First-principles data

Within r2SCAN meta-GGA, Ba8CuAg2 (space group C2/m) is found to have a barium 5p occupation number per atom of 6.0, a barium 5p band centre (filled states only, Fermi level at zero) of -14.56 eV, a copper 3d occupation number per atom of 9.9, a copper 3d band centre (filled states only, Fermi level at zero) of -2.56 eV, a silver 4d occupation number per atom of 9.9 and a silver 4d band centre (filled states only, Fermi level at zero) of -4.74 eV.

Within r2SCAN meta-GGA, the Sc-Zr-Al compound Sc₉Zr₄Al₁₁ (space group Cmmm) is found to have an EFG Vzz (Zr) of -2.79 ×10²¹ V/m², an asymmetry parameter of the electric field gradient at Zr of 0.70, a modulus of the zirconium nuclear quadrupole coupling e²Qq/h of 11.9 MHz and a position of the highest-frequency peak in the zirconium NQR spectrum of 3.29 MHz.

Within r2SCAN meta-GGA, VZnSn4 (space group P4/mcc) is found to have a Fermi-level DOS projected onto V 3d orbitals (per eV per V atom) of 0.92, a Fermi-level DOS projected onto Zn 3d orbitals (per eV per Zn atom) of 0.013, a Fermi-level DOS projected onto Sn 5s orbitals (per eV per Sn atom) of 0.079 and a Fermi-level DOS projected onto Sn 5p orbitals (per eV per Sn atom) of 0.32.

α-spodumene (AlLiSi₂O₆) was studied in HSE06 hybrid DFT, where its theoretical bandgap energy equals 7.54 eV.